- SrCaAgSi3 (space group Fmmm, No. 69): r2SCAN meta-GGA CIELAB lightness L* 70, CIELAB a* -1, CIELAB b* (+ yellow, − blue) -4, CIELAB chroma 5